DFT results

r2SCAN with HSE06 band edges predicts that a Cu-site vacancy in tetragonal copper(I) sulfide (Δμ at the growth limit of lowest defect ΔHf) has a formation energy at the VBM for charge state 0 of 1.05 eV and a formation energy at the VBM for charge state -1 of 1.12 eV.

r2SCAN+rVV10 predicts that a self-trapped electron in BaSc2Te4 (Pnma) (remark: no self-trapped carrier was found) has a polaron stabilization energy of 0.00 eV.

r2SCAN with HSE06 band edges predicts that an O-site vacancy in triclinic AgBi3O10P2 (P1, no. 1) (1a position with (x, y, z) = (0.82, 0.35, 0.01)) (remark: further charges may be stable) has a free-to-bound emission linewidth at 300 K (electron capture in charge state +1) of 0.56 eV.

r2SCAN with HSE06 band edges gives Si incorporated on the N sublattice in gamma-tantalum oxynitride (Wyckoff position 4i (0.05, 0, 0.86)) (remark: further charges may be stable) a (+3/+1) level relative to the valence band maximum of 2.88 eV, a (+3/+1) level's depth below the conduction band minimum of 0.49 eV, a (+1/-1) level relative to the valence band maximum of 2.92 eV and a (+1/-1) level's depth below the conduction band minimum of 0.46 eV.